{"compound": "W dissolved interstitially in amorphous silicon nitride SiN:H with 20% H", "system": "ground-state site in each structural model, averaged over models", "method": "PBEsol on r2SCAN geometries", "remark": "not checked against measurements; the glass is a bond-switching model", "trap level E_t − E_v (0/+) [eV]": 1.42}
{"compound": "the reaction 3 HfBr4(g) + 4 NH3(g) → Hf3N4(s) + 12 HBr(g)", "method": "r2SCAN+rVV10//rev-vdW-DF2", "remark": "this method missed its lab check, putting depositions too far uphill", "electronic energy change of the reaction, ΔE [eV]": 8.40, "Gibbs reaction energy at 200 °C, all gases at 1 bar each [eV]": 4.55, "Gibbs reaction energy at 300 °C, all gases at 1 bar each [eV]": 4.02, "Gibbs reaction energy at 400 °C, all gases at 1 bar each [eV]": 3.50}
{"compound": "Si(100)-(2×1), with one OH and one H on each dimer, and every OH on the same side of the row", "system": "F atom (in C4F5; bonded to C; F-C 1.36 Å) of reacted hexafluorobutadiene (split into C4F5 (on Si) and F (on Si)), coverage 0.85 per nm²", "method": "HSE06 ΔSCF on r2SCAN+rVV10 geometries", "remark": "not checked against measurements; the surface is metastable, as it has a lower form; other products may be lower", "F 1s chemical shift referenced to F bonded to C in gas-phase C4F6 (F–C 1.35 Å) [eV]": -2.00}
{"compound": "Zn2SnO4", "space_group": "P4122", "system": "Ag on Zn's site, on the 4a site with 6 O neighbours at a mean 2.13 Å", "method": "HSE", "remark": "this charge state isn't settled", "nearest-neighbour Ag–O distance, charge state +2 [Å]": 2.01, "Ag off-site displacement, q = +2 [Å]": 0.10, "nearest-neighbour Ag–O distance, charge state +1 [Å]": 2.14, "Ag off-site displacement, q = +1 [Å]": 0.08, "nearest-neighbour Ag–O distance, charge state 0 [Å]": 2.14, "Ag off-site displacement, q = 0 [Å]": 0.04}
{"compound": "HfZrO4", "space_group": "Pc", "system": "vacancy of Hf, net spin 0 μB at charge 0 and 1 μB at charge -1", "method": "DD-r2SCAN", "remark": "the same atoms are lower as another defect; a lower electronic state was found; one vibration describes it poorly; such values missed their lab check", "Huang–Rhys factor S for relaxation in charge state 0 from the geometry of charge state -1": 29, "effective vibrational quantum ħΩ at charge 0 along the generalized coordinate Q between charge states 0 and -1 [meV]": 86, "Huang–Rhys factor S for relaxation in charge state -1 from the geometry of charge state 0": 120, "effective vibrational quantum ħΩ at charge -1 along the generalized coordinate Q between charge states 0 and -1 [meV]": 33}
{"compound": "added molybdenum atom in amorphous SiO2 of low density", "system": "total cell charge 0, mean over cells of the lowest-energy site", "method": "r²SCAN", "remark": "not checked against measurements; the glass is a bond-switching model", "dissolution energy relative to bulk Mo [eV]": 4.69, "solution energy relative to a free Mo atom [eV]": -0.92}
{"compound": "Mn diffusion along the coincidence interface of Cu(111) with Al-terminated wurtzite AlN(0001)", "system": "domain-matched at 13:9 surface unit cells, 13.9° twist, AlN carrying strains of -2.2% and -2.2%", "method": "RPBE", "remark": "the same calculation in r2SCAN missed its lab check; an idealized interface", "E_segr vs the solute in its ground-state site in bulk Cu (<0 = bound) [eV]": -0.07}
{"compound": "P at the coincidence boundary between Ir (111) and hexagonal wurtzite AlN (000-1) terminated by N", "system": "solute at the most stable interstitial site, one per 0.77 nm², 4:3 coincidence cell, 30° rotation, AlN strained by 1% and 1%", "method": "r²SCAN", "remark": "not checked against measurements; an idealized interface, with no sites tried inside the AlN", "E_seg vs. substitutional solute in bulk Ir (E_seg < 0: segregation favored) [eV]": -2.49}
{"compound": "NiSi2", "space_group": "Fm-3m", "system": "interstitial Li", "method": "optB86b-vdW on r2SCAN geometries", "remark": "not checked against measurements", "dissolution energy of Li, referenced to bulk Li [eV]": 0.46}
{"compound": "amorphous Ga-Zn oxide (Ga:Zn = 5:1)", "system": "Ga atom (bonded to 4 O; 3.66 Å from the defect) at an O vacancy (charge 0; the missing O was bonded to 3 Ga; nearest metals Ga at 1.5 Å, Ga at 1.6 Å, Ga at 2.8 Å, Ga at 3.1 Å and Ga at 3.7 Å)", "method": "HSE06 on r2SCAN geometries", "remark": "such values missed their lab check; a learned potential made the glass", "⁷¹Ga quadrupolar coupling constant C_Q [MHz]": 16.0}
{"compound": "tetragonal niobium trialuminide", "space_group": "I4/mmm", "system": "Ag impurity, chemical potentials bounded by the elemental phases or spontaneous vacancy formation, competing compounds not considered", "method": "r²SCAN", "remark": "this method missed its lab check", "equilibrium E_a for Al-vacancy-assisted diffusion from the ground-state site, Nb-rich [eV]": 3.45, "equilibrium activation energy Q for diffusion via Al vacancies in the Al-rich limit, measured from its lowest-energy site [eV]": 4.45}
{"compound": "wurtzite-phase ZnO (0001) layer between two grounded Hf (0001) contacts", "system": "8 cation planes thick, hcp Hf strained to fit the film, single domain, planes counted from the interface that the polarization points away from", "method": "r2SCAN+rVV10", "remark": "not checked against measurements; an interface reacted", "mean Bader charge per cation in cation plane 1 [e]": 0.30, "mean Bader charge per cation in cation plane 2 [e]": 1.26, "mean Bader charge per cation in cation plane 3 [e]": 1.27, "mean Bader charge per cation in cation plane 4 [e]": 1.27, "mean Bader charge per cation in cation plane 5 [e]": 1.27, "mean Bader charge per cation in cation plane 6 [e]": 1.27}